Computed values

At the AM05 level, KAlTe2 [P4_2/m] shows a conduction-band effective mass of 0.74 m0.

At the hybrid DFT (HSE06) level, CuPbSeF [P4/nmm] (remark: doubtful) shows a conduction-band effective mass of 0.28 m0.

According to HISS, C10H18Br2N4S2Sn [P-1] (+2.4% [010] uniaxial strain, lateral dimensions fixed) (remark: doubtful: the cells may differ in a second way, such as a distortion that only some of them made, so their differences needn't come from the stated change) has a conduction-band effective mass of 2.14 m0.

According to DFT-PBEsol, SrBi2PbO6 [R3] (fixed SrBi2TiO6 cell) (remark: doubtful) has a conduction-band effective mass of 2.90 m0.

At the DFT-PBEsol level, ordered In0.25Al0.75As0.5P0.5 [Pm] (fixed GaAl3As2P2 cell) shows a conduction-band effective mass of 0.31 m0.

According to mBEEF, wurtzite-derived Mg2PN3 ((100) in-plane biaxial strain of +2.4%) has a conduction-band effective mass of 0.39 m0.

At the r2SCAN+D3(BJ) level, BiSe2 [C2/m] (remark: doubtful) shows a conduction-band effective mass of 0.23 m0.

According to WC, cubic CaSiO3 perovskite [Pm-3m] (-3% strain applied along the [001] axis) has a conduction-band effective mass of 0.40 m0.

According to DFT (r2SCAN), Li3Sc3Pd2PtSi3 [Imm2] has a conduction-band effective mass of 1.05 m0.

According to HLE16, Mg3Hg3Se5Te [P3m1] has a conduction-band effective mass of 0.12 m0.

According to DFT (r2SCAN), Ba4Hf3O10 [I4/mmm] (-2% strain applied along the [001] axis) has a conduction-band effective mass of 0.51 m0.

At the DFT (LDA) level, TiPdPb [F-43m] shows a conduction-band effective mass of 0.85 m0.